Computed values

Compound, Space group, Theory, Heat of formation [eV per atom], experimental value
NdGd2AlO6, Cmc21, PBE+U, -3.76, -
cubic KHgCl₃, "Pm-3m, #221", vdW-DF-cx, -1.59, "KHgCl3 (phase not stated): formation enthalpy -671.1 kJ/mol, or -1.391 eV/atom"